DFT results

BeCdGe2P4 [I-4, no. 82] was studied in DFT-r2SCAN, where its volume equals 19.9 Å³ per atom.